{"formula": "Ta2O5", "sg": "Cmmm", "case": "+2% uniaxial strain along [010]", "xc": "DFT-PBE", "longest distance from Ta to its first shell of neighbours [Å]": 2.279, "mean transverse strain [%]": -0.563}